Calculated properties

Be$_{2}$Si$_{2}$Bi$_{3}$P (#5)
functional: r²SCAN+rVV10
largest acousto-optic figure of merit for longitudinal sound: 101.24 10⁻¹⁵ s³/kg
largest Brillouin figure n⁷p²/ρv: 3051 10⁻⁹ m² s/kg
change of the mean refractive index with pressure: -24.12 10⁻³ per GPa
largest stress-optic coefficient: 38.39 per TPa

VZn$_{2}$BiO$_{6}$ (#2)
functional: r²SCAN+rVV10
largest acousto-optic figure of merit for longitudinal sound: 12.74 10⁻¹⁵ s³/kg
largest Brillouin figure n⁷p²/ρv: 571 10⁻⁹ m² s/kg
change of the mean refractive index with pressure: 9.19 10⁻³ per GPa
largest stress-optic coefficient: 14.65 per TPa